Calculated properties

With isotropic Eliashberg theory in PBEsol, with spin-orbit coupling, we obtain for the thorium iridium germanide ThIr2Ge2 (P4/nmm) an isotropic Eliashberg T_c with SOC of 1.3 K.